SnGeO4 (space group P21/c) (+2% biaxial strain in the (001) plane) was studied in GGA-PBE, where its lattice constant a equals 5.652 Å, its lattice constant b equals 4.787 Å, its lattice constant c equals 5.522 Å, its density equals 6.186 g/cm³, its mean distance to the nearest neighbour equals 1.937 Å and its shortest distance from Sn to its first shell of neighbours equals 2.054 Å.
Within GGA-PBE, RuAl2 (space group I4/mmm) is found to have a lattice constant a of 3.154 Å, a lattice constant c of 8.475 Å, a density of 6.106 g/cm³, a mean distance to the nearest neighbour of 2.609 Å, a shortest distance from Ru to its first shell of neighbours of 2.609 Å and a longest distance from Ru to its first shell of neighbours of 3.154 Å. In the lab, RuAl2 (Fddd) shows a density of 6.206 g/cm³ (X-ray).
Within GGA-PBEsol, ZnO (space group P42/mnm) (at 4.5 GPa) is found to have a lattice constant a of 5.439 Å, a lattice constant c of 3.247 Å, a density of 5.628 g/cm³, a mean distance to the nearest neighbour of 1.921 Å, a shortest distance from Zn to its first shell of neighbours of 1.921 Å and a longest distance from Zn to its first shell of neighbours of 1.994 Å. In the lab, ZnO (zincite, P63mc) at ambient pressure shows a density of 5.6 g/cm³ (synthetic).
FeCo7 (space group Fmmm) ((010) plane strained biaxially by -3%) was studied in GGA-PBE, where its lattice constant a equals 4.844 Å, its lattice constant b equals 7.316 Å, its lattice constant c equals 9.709 Å, its density equals 9.042 g/cm³, its mean distance to the nearest neighbour equals 2.405 Å and its shortest distance from Fe to its first shell of neighbours equals 2.422 Å.
HfMoN2 (space group P-6m2) was studied in GGA-PBEsol, where its lattice constant a equals 2.975 Å, its lattice constant c equals 5.502 Å, its density equals 11.91 g/cm³ and its mean distance to the nearest neighbour equals 2.178 Å.
Within GGA-PBEsol, ordered In0.5Ga0.25Al0.25P (space group I-4) is found to have a lattice constant a of 5.669 Å, a lattice constant c of 11.27 Å, a density of 4.128 g/cm³, a mean distance to the nearest neighbour of 2.408 Å, a shortest distance from Ga to its first shell of neighbours of 2.363 Å and a longest distance from Ga to its first shell of neighbours of 2.363 Å.
Ti2NiCu (space group P21/m) (uniaxial [001] strain of +1.5%) was studied in DFT-LDA, where its lattice constant a equals 6.033 Å, its lattice constant b equals 2.995 Å, its lattice constant c equals 6.490 Å, its density equals 6.928 g/cm³, its mean distance to the nearest neighbour equals 2.473 Å and its shortest distance from Cu to its first shell of neighbours equals 2.492 Å.
GeSi4C4Sn (space group P3m1) was studied in GGA-PBE, where its lattice constant a equals 3.293 Å, its lattice constant c equals 14.22 Å, its density equals 4.373 g/cm³ and its mean distance to the nearest neighbour equals 1.970 Å.
HfNbCN (space group P3m1) was studied in GGA-PBEsol, where its lattice constant a equals 3.100 Å, its lattice constant c equals 5.381 Å, its density equals 11.03 g/cm³ and its mean distance to the nearest neighbour equals 2.220 Å.
Within GGA-PBEsol, a sheet of PbI2 is found to have a lattice constant a of 4.539 Å, a mean distance to the nearest neighbour of 3.214 Å and a height between the outermost atoms of 3.724 Å.
Within r2SCAN meta-GGA, ZrCo6Ge3Si3 (space group P-6m2) (at 6 GPa) is found to have a lattice constant a of 4.890 Å, a lattice constant c of 7.554 Å, a density of 7.930 g/cm³ and a mean distance to the nearest neighbour of 2.360 Å.
delta-tungsten mononitride (space group P-6m2) ((11-20) plane strained biaxially by -1.5%) was studied in GGA-PBEsol, where its lattice constant a equals 2.823 Å, its lattice constant c equals 2.835 Å, its density equals 16.57 g/cm³, its mean distance to the nearest neighbour equals 2.158 Å, its shortest distance from W to its first shell of neighbours equals 2.158 Å and its longest distance from W to its first shell of neighbours equals 2.173 Å. When WN (hexagonal, WC type (Bh), P-6m2) is measured, a = 2.893, c = 2.826 Å (possibly oxygen-containing). When unstrained WN (hexagonal, P-6m2) is measured, the density is 15940 kg/m³.